* H_i in a-In-Ga-Zn-O (In:Ga:Zn = 5:1:3): DD-PBE0 (remark: a learned potential made the glass; the activation energy is too high, to judge by measurements) SD across samples of the long-range migration barrier (from the deepest site), charge +1 0.18 eV
* H_i in a-Ga-Zn-O (Ga:Zn = 2:1): HSE06 (relaxed in HSE06) (remark: a learned potential made the glass; the activation energy is too high, to judge by measurements) SD across samples of the long-range migration barrier (from the deepest site), charge +1 0.16 eV
* H_i in a-In-Ga-Zn-O (In:Ga:Zn = 2:3:1): HSE (remark: a learned potential made the glass; the activation energy is too high, to judge by measurements) SD across samples of the long-range migration barrier (from the deepest site), charge +1 0.10 eV